Calculated properties

Q: What does transition-state theory on ωB97M-V//r²SCAN+rVV10 give for the reaction MoF6 → MoF5* + F* (with one of the surface's OH pulled off it and onto the Mo, so that the unit has no bond to the surface) on amorphous MoO$_{3}$ surface bearing 4.1 OH groups per square nanometer, a model of the native oxide on Mo metal (10 Pa gas pressure, 1.46 nm² cell) (remark: r2SCAN+rVV10 missed its lab check on sticking probabilities; from a constrained structure, not a true saddle; one patch of a glass that a learned potential made; with estimated vibrations)?
A: The Arrhenius activation energy E$_{a}$ with the adsorbed state as initial state, T = 250 °C is 0.29 eV, the log10 of the surface reaction rate constant relative to the adsorbed state, k in s⁻¹, T = 250 °C is 11.3 and the log10 of the forward turnover frequency in s⁻¹ at 250 °C, neglecting the reverse reaction is -0.6.

Q: What does PBE0-D3(BJ) give for gaseous SnH2F2?
A: The Sn-H bond distance, center to ligand is 1.694 Å, the Sn-F bond distance, center to ligand is 1.911 Å, the central Sn atomic charge from intrinsic atomic orbitals is 1.49 e and the Bader charge of the central Sn atom is 2.04 e.

Task: estimate the transition-state theory on ωB97M-V//r²SCAN+rVV10 result for tetrakis(dimethylamido)hafnium adsorbed on a full inhibitor layer of 1,2,4-triazole (bound by triazole + OH* → C2H2N3* + H2O; 3.4 per nm²), less one molecule per cell, on a-SiO$_{2}$ with a surface OH coverage of 4.1 per nm² (1.45 nm² supercell) (remark: not checked against measurements; one patch of a glass that a learned potential made; the slab has a lower form; with estimated vibrations).
Answer: activation energy of non-dissociative desorption at 250 °C (Arrhenius) 1.19 eV, log10 of the rate constant for non-dissociative desorption in s⁻¹ at 150 °C 8.1, log10 of the rate constant for non-dissociative desorption in s⁻¹ at 250 °C 10.9 and log10 of the rate constant for non-dissociative desorption in s⁻¹ at 350 °C 12.7

Q: What does HSE06 give for Hf-site Mg in monoclinic HfO$_{2}$ (P2$_{1}$/c) (charge -1, spin 1/2, about C1 symmetry, nucleus: O with 2 Hf at 1.98 to 2.06 Å and 1 Mg at 2.02 Å, 2.78 Å from the atom with the most spin) (remark: this charge is never the stable one)?
A: The oxygen-17 hyperfine interaction tensor eigenvalue closest to zero is -1.15 MHz, the ¹⁷O HFC principal value A$_{ii}$ (second largest in magnitude) is -1.20 MHz, the largest-magnitude principal value of the ¹⁷O hyperfine tensor is -12.8 MHz and the core correction A$_{1c}$ to the ¹⁷O Fermi-contact hyperfine coupling is 3.00 MHz.

Q: What does PBEsol give for CaMg2 (P63/mmc) (r2SCAN structure)?
A: The ρλ along the a axis at constant λ is 16.1 ×10⁻¹⁶ Ω m², the ρλ along the c axis at constant λ is 13.8 ×10⁻¹⁶ Ω m² and the ρ$_{0λ}$ from the directionally averaged conductivity in the constant-mean-free-path approximation is 15.3 ×10⁻¹⁶ Ω m².

Q: What does HISS + transition-state theory with a kT/h prefactor give for an O vacancy near the interface of amorphous HfO2 on amorphous In2O3 (0.7 Å into the amorphous HfO2 from interface 2, total charge +1, reaction: H in the O vacancy → the vacancy + H on a nearby anion) (remark: one path at one site in one model; may include a change elsewhere in the stack; not checked against measurements)?
A: The order of magnitude, log10(k/s⁻¹), of the forward rate with zero-point vibrational energy correction at 125 °C is -12.9 and the order of magnitude, log10(k/s⁻¹), of the forward rate with zero-point vibrational energy correction at 400 °C is -2.1.

Task: estimate the r2SCAN result for an O atom (bonded to 3 In and 1 Zn; 3.59 Å from the defect) at interstitial H (charge +1; as a hydroxyl; nearest metals Ga at 2.3 Å, Zn at 2.4 Å, Ga at 2.7 Å, Zn at 2.9 Å and Ga at 3.6 Å) in amorphous oxide with a metal composition of In:Ga:Zn = 1:1:2 (remark: such values missed their lab check; a learned potential made the glass).
Answer: electric quadrupole coupling constant C_Q of the O-17 nucleus 3.09 MHz and η (EFG) 0.72

Q: What does r²SCAN + T-matrix and Boltzmann transport give for In on B's site in BN (F-43m) (neutral) (remark: this method missed its lab check)?
A: The defect density threshold for 10% suppression of κ$_{ph}$ at room temperature is 2.8e+18 cm^-3 and the defect density threshold for 50% suppression of κ$_{ph}$ at room temperature is 5e+19 cm^-3.

Task: estimate the PBEsol result for the band of the Ge-H stretch of GeH bonded to three Si (one mode per cell) at the reacting site before the step Cl* + H* → HCl(g) (at neighbouring atoms of two dimers in one row (Si-Cl and Ge-H)) on (2×1)-reconstructed Si(001) with all other surface sites left bare (cell area 2.4 nm²).
Answer: wave number (harmonic) 2034 1/cm

Q: What does optB88-vdW//rev-vdW-DF2 give for the reaction MoO(Cp)* → MoO* + (Cp)* on Mo(110) (remark: this method puts whole depositions too far uphill)?
A: The reaction energy at infinite separation of the adsorbed species is 0.35 eV.

Task: estimate the r2SCAN result for an additional B atom in a-MoN (in one cell, at the most stable site, with nearby atoms N 1.45, N 1.46, N 1.47, Mo 2.47, Mo 2.47, Mo 2.48 Å away, without zero-point energy) (remark: not checked against measurements; a learned potential made the glass).
Answer: solution energy at the most stable site (per atom, from α-rhombohedral B) -0.15 eV

Task: estimate the PBEsol result for polar orthorhombic (Pca21) Hf0.5Zr0.5O2 with Ca on 3.12% of the cation sites and compensating vacancies on 1.56% of the O sites ((001) film at +2% biaxial strain, one quasi-random Zr16Hf15CaO63 cell, uniform polarization reversal with oxygen crossing the cation planes, through Pbcm) (remark: the same calculation in r2SCAN+rVV10 missed its lab check; real films switch at far lower fields).
Answer: homogeneous-switching coercive field from the path's steepest slope, forward 16.4 MV/cm and homogeneous-switching coercive field from the path's steepest slope, backward 16.4 MV/cm

Q: What does ωB97M-V//PBE0-D3(BJ) give for the gas-phase reaction Co(nacnac)2 → Co(nacnac) + nacnac (nacnac: N,N'-dimethyl-2,4-pentanediiminato) (remark: not checked against measurements)?
A: The bond dissociation enthalpy (BDE) at 298 K is 426.0 kJ/mol, the Gibbs energy change on reaction at 298 K and 1 bar is 360 kJ/mol, the Gibbs energy change on reaction at 500 K and 1 bar is 313 kJ/mol and the Gibbs energy change on reaction at 700 K and 1 bar is 267 kJ/mol.

Q: What does r²SCAN-D4//ωB97X-D3(BJ) give for gaseous TaCl4 (name: tantalum tetrachloride) (remark: not checked against measurements; a ground state's spin is unsure)?
A: The adiabatic electron affinity (EA_a) is 1.70 eV and the vertical electron detachment energy of the anion is 2.21 eV.

Q: What does transition-state theory on rev-vdW-DF2//r²SCAN+rVV10 give for HCOOH adsorbed on bare Ru(0001) (1.01 nm² cell, gas at 10 Pa) (remark: this method missed its lab check on desorption)?
A: The log10 of the fractional coverage of physisorbed or chemisorbed intact molecules in equilibrium with the gas at 250 °C, not counting reactions is -4.8.

Task: estimate the HSE06 on r²SCAN geometries result for an O atom (bonded to 2 In and 1 Zn at 1.95 to 2.13 Å) in amorphous In-Zn-O with In:Zn = 1:2 (quenched sample no. 1, free of defects) (remark: such values missed their lab check; a learned potential made the glass).
Answer: electric quadrupole coupling constant C_Q of the O-17 nucleus 4.11 MHz

Q: What does HSE06 give for a Si vacancy in beta-Si$_{3}$N$_{4}$ (charge -1, spin 1/2, about C1 symmetry, nucleus: N with 3 Si at 1.73 to 1.75 Å, 2.85 Å from the atom with the most spin)?
A: The isotropic hyperfine parameter A$_{iso}$ of ¹⁴N is 2.79 MHz, the nitrogen-14 anisotropic hyperfine parameter (A∥ − a)/2 is 1.27 MHz, the ¹⁴N NQCC is -1.98 MHz, the quadrupole asymmetry parameter is 0.07, the site spin magnetisation (Voronoi-cell integration) is 0.020 electrons and the l = 0 projected spin population in the atom's PAW sphere is 0.001 electrons.

Q: What does r²SCAN on HSE06 geometries give for Al on Zn's site next to a vacancy of In in InGaZnO4 (P2/m) (Ga and Zn ordered in rows, charge -1, spin 1/2, on the In site with 6 O at a mean 2.19 Å, about Cs symmetry, nucleus: Ga with 5 O at 1.85 to 2.16 Å, 4.63 Å from the atom with the most spin, mean of 2 alike)?
A: The nuclear quadrupole coupling constant (NQCC) of gallium-69 is -15.9 MHz and the site spin magnetisation (Voronoi-cell integration) is 0.000 electrons.

Task: estimate the ωB97X-D3(BJ) result for the transition state of the gas-phase reaction CH3CH2SH + SiCl(OSiH3)3 → HCl + Si(OSiH3)3(SCH2CH3) (singlet path; second reactant: a molecular model of a chloride; surface modeled: silica).
Answer: interatomic distance R(H-S) of the cleaving bond 1.37 Å, Mayer bond order of the breaking H–S bond 0.84, interatomic distance R(Si-Cl) of the cleaving bond 2.86 Å, Mayer bond order of the breaking Si–Cl bond 0.30, bond-forming H···Cl distance 2.06 Å and forming-bond H-Cl Mayer BO 0.13

Task: estimate the PBE0-D3(BJ)/SMD//B3LYP-D4 result for H$_{3}$O⁺-assisted hydrolysis of Si(OH)$_{3}$–NHBH$_{2}$ (a cluster mimicking SiBN) at the Si–N bond in water (3 additional explicit water molecules, 1 M etchant, associative mechanism) (remark: this method missed its lab check; probably too high, as the hydronium must stay beside the bond; ωB97M-V's Si-N barriers are far below those from measured etch rates).
Answer: Gibbs energy of activation at 25 °C taken as the largest increase from the reactants or any preceding minimum 95.5 kJ/mol and base-10 logarithm of the per-bond Eyring rate in s⁻¹ at 25 °C and an etchant concentration of 1 mol L⁻¹ -3.9

Q: What does ωB97X-D3(BJ) give for the precursor complex in the gas-phase ligand metathesis of HfF$_{4}$ with SiH$_{3}$N(CH$_{3}$)$_{2}$ yielding Hf(N(CH$_{3}$)$_{2}$)F$_{3}$ and SiH$_{3}$F (singlet spin state)?
A: The ΔS(298 K, 1 bar) relative to separated reactants is -168.6 J/(mol K) and the Hirshfeld group charge Q of the atoms originating from the first reactant is -0.25 e.

Task: estimate the LAK on r²SCAN geometries result for an O atom (neighbours Zn at 1.83 Å (which has 3 O), Ga at 1.93 Å (5 O), In at 2.07 Å (5 O); 2.55 Å from the defect) at interstitial H (charge -1; as H on metal; nearest metals Zn at 1.7 Å, Ga at 1.8 Å, In at 2.6 Å, Ga at 3.2 Å and Zn at 3.2 Å) in amorphous oxide with a metal composition of In:Ga:Zn = 3:1:2 (remark: such values missed their lab check; a learned potential made the glass; usually not the lowest form at this charge).
Answer: electric quadrupole coupling constant C_Q of the O-17 nucleus 3.61 MHz and η (EFG) 0.30

Q: What does r2SCAN give for ZrO$_{2}$:Ce (Pca2₁, Ce on 6.25% of cation sites) ((111) film, -1% biaxial strain, Zr$_{30}$Ce$_{2}$O$_{64}$ SQS cell, single domain, axis 1 = long axis, axis 3 ∥ P (fluorite reference)) (remark: not checked against measurements)?
A: The piezoelectric coefficient e$_{33}$ is -1.69 C/m2, the piezoelectric coefficient e$_{31}$ is -1.62 C/m2, the piezoelectric coefficient e$_{32}$ is -1.90 C/m2, the piezoelectric coefficient e$_{15}$ is -0.20 C/m2 and the piezoelectric coefficient e$_{24}$ is 0.76 C/m2.

Task: estimate the ωB97X-D3(BJ) result for the transition state for the gas-phase ligand-exchange reaction TiF$_{4}$ + AlH$_{3}$ → TiHF$_{3}$ + AlH$_{2}$F (2-step reaction in the singlet state, step 2).
Answer: imaginary frequency magnitude 70 1/cm, length of the extra titanium-aluminum bond connecting the two reaction partners 2.67 Å, MBO of the extra Ti–Al bond between the two reactants 0.42, length of the extra titanium-hydrogen bond connecting the two reaction partners 1.88 Å, MBO of the extra Ti–H bond between the two reactants 0.43 and Hirshfeld group charge Q of the atoms originating from the first reactant -0.20 e